Compound, Space group, Theory, Result
Pd7Ga, Fm-3m, DFT (r2SCAN), mean Bader basin volume V_Bader of Pd 15.1 Å³; mean Bader basin volume V_Bader of Ga 12.1 Å³
trigonal KBiCdCl6, "P-31c, trigonal", r²SCAN+rVV10, valence-band hole effective mass within the ab plane 19 mₑ; hole effective mass along the c axis 22 mₑ